crystal & system & theory & remark & initial-state O 1s binding-energy shift (relative to its element's mean in the defect-free film) [eV] & initial-state O 1s binding-energy shift (relative to the same atom without the defect) [eV] \\
\hline
amorphous InGaZnO$_4$ with a low mass density of 4.75 g cm⁻³ & O atom (bonded to 2 In, 1 Ga and 1 Zn; 2.87 Å from the defect) at an O vacancy (charge +2; the missing O was bonded to 1 In, 1 Ga and 1 Zn; nearest metals Ga at 2.1 Å, In at 2.5 Å, Zn at 2.5 Å, In at 3.3 Å and Ga at 3.4 Å) & r2SCAN & not checked against measurements; a learned potential made the glass; without the cell's charged background, about 0.2 eV higher per unit of positive charge; with the core hole its sign may differ & 0.33 & 0.14 \\